Computed values

With RPBE on rescaled r2SCAN geometries, we obtain for a free-standing (111) nanofilm (thickness 0.76 nm) of CoSi (P2_13, cubic) (12 atomic layers, unlike faces with the top one Co-terminated and cut 0.71 Å above the next Si layer, with 3 N atoms/nm² adsorbed in an ordered layer on the top face) (remark: this method missed its lab check on elements' work functions) a work function Φ averaged over both faces of 5.01 eV.
Calculations on the gas-phase protolysis SiH(N(CH3)2)3 + CH3OH → SiH(N(CH3)2)2(OCH3) + HN(CH3)2 with transition-state theory with Eckart tunneling on PBE0-D3(BJ)//ωB97X-D3(BJ) (remark: the same calculation in ωB97M-V missed its lab check on rates) yield a log10 of the high-pressure-limit rate constant (cm³ molecule⁻¹ s⁻¹) at 100 °C of -23.1, a log10 of the high-pressure-limit rate constant (cm³ molecule⁻¹ s⁻¹) at 200 °C of -21.5, a log10 of the high-pressure-limit rate constant (cm³ molecule⁻¹ s⁻¹) at 300 °C of -20.3 and a log10 of the high-pressure-limit rate constant (cm³ molecule⁻¹ s⁻¹) at 400 °C of -19.5.
With RPBE//rev-vdW-DF2, we obtain for the reaction cyclo[CCCHCHCH]* → CHCHCHCC* on Hf/N-terminated HfN(100) (remark: the saddle has no imaginary mode on a rigid slab; the barrier may be too low, as DFT didn't follow the whole path) an intrinsic activation energy of the surface step, from the adsorbed reactant of 1.34 eV.
Calculations on a surface Co atom (bonded to 9 Co, and to O of the adsorbate; 0.1 Å above the adsorbate-free surface's top heavy atom; one of 2 alike) beside the adsorbed product of the step OMe* → O* + CH3* (earlier: OMe is adsorbed alone) on pristine cobalt (0001) substrate (coverage 1.19 per nm²) with r2SCAN ΔSCF on r2SCAN+rVV10 geometries (remark: the product may have lower forms; about the mean of a spin-split line) yield a Co 2p3/2 CLS relative to the substrate component of 0.08 eV, an initial-state component of the Co 2p3/2 binding energy shift with respect to the substrate line of 0.08 eV and a Co 2p3/2 final-state shift vs. the substrate line of 0.00 eV.
With HSE06 on r2SCAN geometries, we obtain for an added Ag atom in a-Zr2Al2O7 (charge -1, Fermi level at mid-gap, mean over cells' lowest sites) (remark: not checked against measurements; a learned potential made the glass; charge or spin leaves the guest in some cells) a dissolution energy with respect to a free Ag atom of 2.28 eV.
With PBEsol on HSE06 geometries, we obtain for a Si–vacancy defect pair (SiAs–VAs) in zinc-blende GaAs (charge +1, spin 1/2, about Cs symmetry, nucleus: As with 4 Ga at 2.45 to 2.48 Å, 2.46 Å from the atom with the most spin, mean of 2 alike) (remark: this charge is never the stable one; the isotropic part lacks core polarization; in a test radical the isotropic part was over 25% off the all-electron value) a ⁷⁵As isotropic hyperfine coupling constant a_iso of 13.3 MHz and a b(⁷⁵As) (anisotropic hf term, A∥ = a + 2b) of 11.7 MHz.
Calculations on La replacing Hf (LaHf) in zircon-type HfSiO4 (net spin 2 μB at charge +1 and 1 μB at charge 0) with HSE (remark: such values missed their lab check) yield a lattice relaxation energy in charge state +1, starting from the relaxed structure of charge state 0 of 0.66 eV, a Huang–Rhys factor in charge state +1, starting from the geometry of charge state 0 of 17, an effective vibrational quantum ħΩ at charge +1 along the generalized coordinate Q between charge states +1 and 0 of 26 meV and an effective vibrational quantum ħΩ at charge 0 along the generalized coordinate Q between charge states +1 and 0 of 30 meV.
Calculations on the protolytic elimination of HF from RuF5 + HBr to form RuBrF4 in the gas phase with ωB97M-V//ωB97X-D3(BJ) (remark: this method missed its lab check on transition metals' reaction enthalpies) yield a heat of reaction ΔH at 298 K of -81.8 kJ/mol, a Gibbs free energy change for the reaction at 100 °C and 1 bar of -80.0 kJ/mol, a Gibbs free energy change for the reaction at 200 °C and 1 bar of -79.5 kJ/mol, a Gibbs free energy change for the reaction at 300 °C and 1 bar of -79.0 kJ/mol and a Gibbs free energy change for the reaction at 400 °C and 1 bar of -78.6 kJ/mol.
With optB88-vdW//rev-vdW-DF2, we obtain for the reaction Ni(CH2CHCH2)2* → Ni(CH2CHCH2)(CH2CCH2)* + H* on Ni-terminated δ-Ni2Si(100) (axes b < a < c) precovered with 7.6 H per nm² (1.05 nm² cell) (remark: the same calculation in rev-vdW-DF2 missed its lab check on clean surfaces' barriers; the layer rearranges into a higher form than its reference, and a lower one may exist; the barrier may be too low, as DFT didn't follow the whole path; it binds differently on the clean surface) a transition-state energy relative to that on the clean surface, both referenced to the gas phase of 0.55 eV.
Calculations on an ordered monolayer of the carboxylic acid C8H8O2 (R-COOH → RCOO* + H*, R = benzyl, H* on a surface anion) on clean (001) surface of monoclinic HfO2 with rev-vdW-DF2 (remark: this kind of calculation missed its lab check; at one density or more, includes a rearrangement of the surface) yield a packing density with the lower energy per molecule (2.53 vs. 3.79) of 2.53 molecules/nm².
With r2SCAN+rVV10, we obtain for a gain peak (mostly the symmetric C-H stretch of CH3 bonded to In) in the infrared difference spectrum (after less before, reacting groups only, field normal to the surface, 20 cm-1 line width) of the step Hf-O-H* + InMe3 → Hf-O-InMe2* + CH4 (earlier: HfCl4 binds at O-H and loses Cl as HCl, then H2O replaces the grafted group's Cl with OH, releasing HCl (three times)) on OH-terminated α-cristobalite SiO2(101) with 4.9 single Si-OH groups per nm² (1.6 nm² cell) (remark: such values missed their lab check in r2SCAN+rVV10; the product may have lower forms) a harmonic frequency of 3029 cm-1.
With rev-vdW-DF2, we obtain for the band of the Hf-Cl stretch of Cl bonded to Hf (mixed with the motion of the slab's own bonds; the lower in wavenumber of 2 such; 2 modes per cell) at the reacting site after the step HfCl4 → HfCl3* + Cl* on bare Si(100), with buckled dimers (p(2×2)) (1.2 nm² cell) (remark: the product may have lower forms; less sure, as it couples to atoms that were held) an intensity-weighted ⟨ν̃_harm⟩ of 327 cm-1.
Calculations on In replacing Nb (InNb) in NbN (P-6m2, hexagonal) with r²SCAN yield a QTAIM atomic charge q(In) of 1.20 e, a magnetic moment on the In atom of 0 μB, a defect relaxation volume of 4.0 Å³, a shortest In-N interatomic distance of 2.35 angstrom and a shortest In-Nb interatomic distance of 2.89 angstrom.
Calculations on Co diffusion by exchange with a vacancy in ZrC (Fm-3m, cubic) (on Zr's site, paired with a vacancy of Zr, rich limits set by the pure elements or spontaneous vacancies, ignoring other compounds) with PBEsol on r2SCAN geometries (remark: the same calculation in r2SCAN missed its lab check; a lower path may be missing; diffusion in real samples may be far faster) yield an activation energy of diffusion with equilibrium vacancies, Zr-rich of 9.20 eV and an activation energy of diffusion with equilibrium vacancies, C-rich of 8.23 eV.
With ωB97M-V//r2SCAN+rVV10, we obtain for the reaction OH* + H2O2 → OOH* + H2O (surface group's replacement) on hydroxylated cubic bixbyite In2O3(111) with 3.4 bridging OH groups per nm² (1.78 nm² cell) (remark: not checked against measurements; a higher saddle may lie on the way; the barrier may be largely the molecule's release from another site; the saddle may be that of another motion) a forward reaction barrier from the adsorbed state of 0.43 eV, an E_TS relative to separated reactants of -0.96 eV, a reverse activation energy from an intermediate of 0.15 eV and an overall energy barrier including desorption (largest rise from any state to a later one) of 1.02 eV.
Calculations on K replacing Ga (KGa) in corundum-type Ga2O3 with r²SCAN (remark: this charge state isn't settled) yield a Bader charge on K for defect charge state q = +3 of 0.81 e, a Bader charge on K for defect charge state q = +2 of 0.79 e and a Bader charge on K for defect charge state q = -2 of 0.77 e.